{"formula": "orthorhombic YRhO3", "sg": "Pnma", "case": "at T = 600 K", "xc": "r²SCAN", "third-order anharmonic force in classically sampled thermal configurations as a percent of the harmonic force": 21, "100 × τ_4ph⁻¹/τ_total⁻¹ for heat-carrying modes": 30, "percentage contribution of tunneling to thermal conductivity": 24}
{"formula": "LiH2PO4", "sg": "Pna21", "xc": "r²SCAN", "electronic dielectric constant": 2.24, "lattice contribution to the permittivity ε_latt": 2.48, "index of refraction (n)": 1.50, "birefringence": 0.017, "below-gap reflectance": 0.039, "electronic dipole polarizability [Å³ per formula unit]": 5.68}
{"formula": "rhombohedral YCr2MoO6", "sg": "R3", "xc": "r2SCAN+U", "spontaneous polarization [μC/cm²]": 82.8, "switching energy barrier ΔE (upper limit) [meV/atom]": 202, "upper bound on the polar well depth [meV/atom]": 202, "upper bound on the ideal switching field [MV/cm]": 53.2, "excess energy of the non-polar reference phase over the polar crystal [meV/atom]": 202}
{"formula": "tetragonal PuSbTe", "sg": "P4/nmm", "xc": "r2SCAN+rVV10", "cell volume per atom [Å^3/atom]": 28.7}